Crystal, Symmetry, Functional, Excess enthalpy over a mechanical mixture of P21/m CaAl2O4 and P21/m SrAl2O4 [meV atom⁻¹]
SrCaAl4O8, Pm, r2SCAN+rVV10, 8.420